At the r2SCAN level, WLi<sub>2</sub>N<sub>2</sub> (space group P6<sub>3</sub>/mmc) (temperature: 300) shows a lattice thermal conductivity along c at 300 K by the Boltzmann equation in r2SCAN of 12.97 W/(m K).
According to r2SCAN, WTiYO<sub>5</sub>N(310) (space group Pna2<sub>1</sub>) has a surface energy of 1.0 J/m².